Computed values

* hexagonal InGaO3 in P6_3/mmc, #194, carriers: holes, level: amset, length: 16, thickness: 5, oxide: 1, gates: 2, supply: 0.7, off: -8: r2SCAN pFET subthreshold swing 76 mV per decade, PMOS DIBL 87 mV/V, hole drift mobility along the source–drain axis 14.2 cm²/(V s), Fröhlich scattering rate of holes in the channel 79.4 per ps